[HSE06] trigonal Ga₂B₄As₃Sb₃ [P3m1], ε_biax = +2% in the (0001) plane: volume = 19.4 Å³/atom
[rVV10] CdHgSeTe [P-6m2]: ΔHf = -0.15 eV per atom
[PBEsol] Ti2NbWN2 [P4mm]: N(E) within ~0.2 eV of EF = 0.831 states/eV per atom, Hill-averaged shear modulus GH = 110.7 GPa, Young's modulus (Voigt–Reuss–Hill average) = 286.6 GPa, elastic constant C11 = 424.0 GPa, elastic constant C12 = 189.7 GPa, elastic constant C13 = 154.1 GPa
[optPBE-vdW] orthorhombic SnHgSe₂ [Pmmn]: volume = 29.7 Å³/atom
[PET-OMat-S (machine-learned potential)] CuIrGeS4 [Imma]: ΔHf = -0.42 eV per atom
[HSE06] In3BN2P2 [P-4m2], +1.5% biaxial strain in the (001) plane, other dimensions held: N(E) within ~0.2 eV of EF = 0.052 states/eV per atom, strain energy = 5.790 meV atom⁻¹, mean in-plane normal stress in the tension-positive convention = 3.623 GPa
[MACE-MPA-0+D3(BJ) (machine-learned potential)] triclinic ZnScGaSe₃Te [P1]: volume = 26.9 Å³/atom
[PBEsol] rhombohedral InAl₄P₄As [R3m]: volume = 21.9 Å³/atom